{"compound": "near-interface Ga vacancy, Al2O3 on As-terminated (001) In0.5Ga0.5As", "system": "5.4 Å deep in In0.5Ga0.5As at the lower interface 2, As-terminated In0.5Ga0.5As(001)/Al2O3, 4 As neighbours", "method": "HSE06", "remark": "one site in one model; shallow levels aren't counted; the defect moves or rebonds away from this site; includes a wider rearrangement of the stack", "charge state with minimum formation energy at the In0.5Ga0.5As VBM [e]": 1, "stable charge state for the Fermi level at the In0.5Ga0.5As conduction band minimum [e]": -1}